Simulation summary

With rev-vdW-DF2, we obtain for Al-terminated NiAl(100) with an adsorbed P atom a smallest bond length between P of the adsorbate and Al of the surface of 2.48 Å.